At the r2SCAN meta-GGA level, Li diffusing by the vacancy mechanism in AlSc in Pm-3m, #221 (on Sc's site, paired with a vacancy of Sc) (remark: not checked against measurements) shows an Eb(solute–vacancy), with Eb > 0 for attraction of 0.03 eV.
According to RPBE on r²SCAN geometries, Pd diffusing by the vacancy mechanism in CMo in P-6m2, #187 (on Mo's site, paired with a vacancy of Mo) (remark: not checked against measurements) has an Eb(solute–vacancy), with Eb > 0 for attraction of 0.76 eV.
According to RPBE on r²SCAN geometries, In migration by the vacancy mechanism in TiC in Fm-3m (on C's site, paired with a vacancy of C) (remark: not checked against measurements) has an Eb(solute–vacancy), with Eb > 0 for attraction of 0.12 eV.
At the RPBE on r²SCAN geometries level, Si diffusing by the vacancy mechanism in B₂Nb in P6/mmm, #191 (on Nb's site, paired with a vacancy of Nb) (remark: not checked against measurements; a structure wasn't relaxed in its final electronic state) shows an Eb(solute–vacancy), with Eb > 0 for attraction of 0.37 eV.
At the RPBE on r²SCAN geometries level, Au diffusing by the vacancy mechanism in AlCTi₂ in P6₃/mmc, #194 (on Al's site, paired with a vacancy of Al) (remark: not checked against measurements) shows an Eb(solute–vacancy), with Eb > 0 for attraction of 0.21 eV.
At the PBEsol on r²SCAN geometries level, Mn diffusing by the vacancy mechanism in AlOs in Pm-3m, #221 (on Al's site, paired with a vacancy of Al) (remark: not checked against measurements; in the lowest pair an atom of Os has filled the Al vacancy and left its own site empty) shows an Eb(solute–vacancy), with Eb > 0 for attraction of 0.01 eV.
According to RPBE on r²SCAN geometries, Ga diffusing by the vacancy mechanism in MoN in Pnma, #62 (on Mo's site, paired with a vacancy of Mo, axes b < c < a) (remark: not checked against measurements; the perfect host can distort, which makes this less sure; a structure wasn't relaxed in its final electronic state) has an Eb(solute–vacancy), with Eb > 0 for attraction of 0.65 eV.
At the r2SCAN meta-GGA level, Bi migration by the vacancy mechanism in ZrC in Fm-3m (on C's site, paired with a vacancy of C) (remark: not checked against measurements) shows an Eb(solute–vacancy), with Eb > 0 for attraction of 0.23 eV.